Computed values

Within DFT (LDA), triclinic Zn2ScSbS3O3 (P1, triclinic) (remark: doubtful: it includes the strain energy of another functional's geometry) is found to have an excess enthalpy over a mechanical mixture of R3 ScZn2SbO6 and R3 ScZn2SbS6 of 85.47 meV/atom.